Calculations on triclinic Ge1 Se2 Sn1 Te2 (P1, No. 1) with PBEsol (remark: doubtful: the cell and its end members may not have kept one structure) yield a formation energy referenced to the C2 phases of GeSeTe and SnSeTe of 8.566 meV/atom.